Crystal, Symmetry, System, Functional, Remark, Result
Sn6Ni4Ca, I-42m, -, PET-OMat-S (machine-learned potential), -, atomic volume 20.0 Å3/atom
ordered Sn0.25Ge0.75(100) slab, P2/m, 20.5 Å film with H-terminated surfaces, r2SCAN+rVV10, doubtful: it includes the strain energy of another functional's geometry, γ (relative to bulk and molecular H2) 0.382 J m-2
MgC2O4, P21/c, "neutral O vacancy (2-fold site), 28-atom cell", DD-r2SCANH, -, calculated E_gap (HOMO-LUMO) 5.264 eV
ordered Ba0.5Sr0.5Al, Cmcm, -, DFT-PBEsol, -, E_f -0.18 eV atom⁻¹
Ni2YLa2B2N3(100) slab, I4/mmm, slab thickness = 7.3 Å, DFT-PBEsol, -, density of states within about 0.2 eV of the Fermi energy 0.493 states/eV per atom
In2Pt3Sb, Cmcm, -, PET-MAD-S 1.6 (machine-learned potential), without LO-TO splitting, highest phonon wavenumber at q = 0 (without LO–TO splitting) 192 cm⁻¹
Au6PdMg, Fmmm, -, DFT (r2SCAN), -, E_f -0.25 eV atom⁻¹
InLa3O, R-3m, "Tl substitutional on In (Tl_In), 1 of 7 replaced", DFT (r2SCAN), -, substitution energy E_sub 0.29 eV
Zn2NI, Pnma, -, DFT (r2SCAN), -, calculated lowest direct band-gap energy E_dir 2.346 eV
NbBiBa2O6, R3, "neutral Nb interstitial (Nb_i), 30-atom cell, μi = μi(pure element)", DFT (LDA), doubtful: it includes the strain energy of another functional's geometry, formation enthalpy -0.45 eV
Ag5Sc, P4/mmm, "Li substitutional on Ag (Li_Ag) (next to 9 Ag and 1 Sc), 1 of 20 replaced", r2SCAN+SOC, doubtful: it includes the strain energy of another functional's geometry, substitution energy E_sub -0.35 eV
InPd(001) slab, P213, slab thickness = 7.8 Å, DFT (LDA), doubtful, density of states within about 0.2 eV of the Fermi energy 0.305 states/eV per atom